Calculated properties

Compound & Symmetry & System & Theory & Result \\
\hline
Ti6In2O & P-3m1 & started as P-3m1 & r²SCAN & lattice constant a 5.921 angstrom; unit-cell edge length c 4.795 angstrom; ρ_calc 6.076 g/cm^3; average distance from each atom to its closest neighbor 2.299 angstrom; shortest distance between indium and a neighbouring atom 2.935 angstrom \\
CuMo8 & I4/mmm & +0.5% uniaxial strain along [110] & r²SCAN & lattice constant a 9.364 angstrom; unit-cell edge length c 3.144 angstrom; ρ_calc 10.02 g/cm^3; average distance from each atom to its closest neighbor 2.688 angstrom; shortest bond length from Cu to its first coordination sphere 2.711 angstrom; longest Cu–X distance (X = first-shell neighbor) 2.721 angstrom \\
Ti₃NbC₂N₂ & R3̄m, No. 166 & under 6 GPa & r²SCAN & lattice constant a 3.040 angstrom; unit-cell edge length c 29.80 angstrom; ρ_calc 6.027 g/cm^3; average distance from each atom to its closest neighbor 2.131 angstrom; shortest bond length from Ti to its first coordination sphere 2.121 angstrom; longest Ti–X distance (X = first-shell neighbor) 2.159 angstrom \\
Cd₄SSe₂Te & P4̄m2, No. 115 & uniaxial strain ε = -1% along [001] & HSE06 & lattice constant a 4.403 angstrom; unit-cell edge length c 12.17 angstrom; ρ_calc 5.399 g/cm^3; average distance from each atom to its closest neighbor 2.651 angstrom; shortest bond length from Cd to its first coordination sphere 2.581 angstrom; longest Cd–X distance (X = first-shell neighbor) 2.801 angstrom \\